Task: estimate the LAK on r²SCAN geometries result for an H atom (neighbours Ga at 1.62 Å (which has 3 O), Zn at 1.96 Å (4 O); nearest O at 2.50 and 2.75 Å) at an O vacancy holding one H (charge 0; as H on metal; the missing O was bonded to 1 In, 1 Ga and 2 Zn; nearest metals Ga at 2.0 Å, In at 2.1 Å, Zn at 2.1 Å, Ga at 2.9 Å and Zn at 3.3 Å) in a-InGaZnO₄ (cooling rate 3 K/ps) (remark: a learned potential made the glass; this form is never the stable one in HSE06).
Answer: net s spin on the atom (in its PAW sphere) 0.009 electrons